With HSE, we obtain for YbPd$_2$ (Fd$\bar{3}$m) (remark: 4f levels left out) a calculated band gap of 0.00 eV.